First-principles data

PNSe (space group P32) by AM05 (remark: doubtful) → hole effective mass m_h* harmonically averaged over directions 0.864 m₀
ordered MgS₀.₂Se₀.₈ (space group I4/mmm), +1.5% equibiaxial strain in (001) by r2SCAN → total (electronic + ionic) dielectric constant 23.9
InB5P3Sb3 (space group P3m1) by MS1 → mean atomic volume 17.1 A^3/atom
Ba4 Ge3 O10 (space group I4/mmm) by r2SCAN → mean atomic volume 13.2 A^3/atom
Ga1 Sb3 Zr2 (space group P-4m2), [100]–[001] shear strain: +3.6% by SevenNet-0 (machine-learned potential) (remark: without LO-TO splitting) → highest phonon wavenumber at q = 0 (without LO–TO splitting) 173 cm-1
As1 I5 Rb2 (space group I4mm) by PBEsol → hole effective mass m_h* harmonically averaged over directions 1.089 m₀
ordered CaS₀.₅Te₀.₅ (space group R3m) by HSE12s → calculated E_g (direct) 2.946 eV
Er2 Sb1 Se1 (space group R-3m) by PBEsol → formation energy per atom -1.58 eV/atom
Hf2 Pt1 S1 Se3 Te2 (space group Cm), +1% equibiaxial strain in (001) by SevenNet-l3i5+D3(BJ) (machine-learned potential) (remark: without LO-TO splitting) → highest phonon wavenumber at q = 0 (without LO–TO splitting) 295 cm-1
MoN (space group P63/mmc), at 6 GPa by PBEsol → basal-plane ρ_e-ph at 300 K 10.15 micro-ohm cm, ρ_ph(300 K) along c 39.14 micro-ohm cm, e-ph coupling constant 0.602, electronic mean free path ℓ at 300 K 5.912 nm
LiAg4Cl5 (space group I4/m) by r2SCAN → formation energy per atom -0.92 eV/atom
NaHClF (space group Pmn21) by r2SCAN → mass density 2.044 g/cc, mean nearest-neighbour distance 1.558 angstrom, a 3.924 angstrom, b 4.963 angstrom, c 6.545 angstrom
B1 Lu1 Ru3 (space group Pm-3m) by LDA (remark: without LO-TO splitting) → highest phonon wavenumber at q = 0 (without LO–TO splitting) 620 cm-1
orthorhombic MgSiN₂, under uniaxial strain of +2.4% in the [100] direction by PBEsol → min. optical phonon freq. at Γ (imag. as negative) 206.2 cm-1, one-third of the trace of the high-frequency dielectric tensor 4.430, mean long-wavelength refractive index 2.105
CuZn2AlTe4 (space group I-42m) by PBEsol+U → hole effective mass m_h* harmonically averaged over directions 0.293 m₀
Ga2 In2 S5 Se1 (space group C2) by PBEsol → mean atomic volume 20.5 A^3/atom
Mg3 O7 Zn4 (space group R3m) by MACE-MPA-0 (machine-learned potential) → bulk modulus B_0 124 GPa
Ag4 Sb1 Sn1 (space group P4/mmm), +1.5% equibiaxial strain in (110) by AM05 → mean atomic volume 19.7 A^3/atom
C6 Si5 Sn1 (space group Pmm2) by HSE06 → electron effective mass m* 0.28 m₀
Al4 In1 P2 Sb3 (space group R3m), at the lattice parameters of InAl₄P₂As₃ by r2SCAN → DOS within ~0.2 eV of E_F 0.065 states/eV per atom
C2 O6 Sr1 Zn1 (space group R-3), +1.5% equibiaxial strain in (10-10) by HSE06 → calculated bandgap 5.95 eV
ordered ZnS₀.₈Te₀.₂ (space group R3m), P = 1.5 GPa by PBEsol → min. optical phonon freq. at Γ (imag. as negative) 34.03 cm-1
Si4GeSn3 (space group P2) by HSE12s → Debye temperature from elastic constants 365.3 K
N4 Nb1 Y3 (space group Cmmm) by HSE06 → DOS within ~0.2 eV of E_F 0.184 states/eV per atom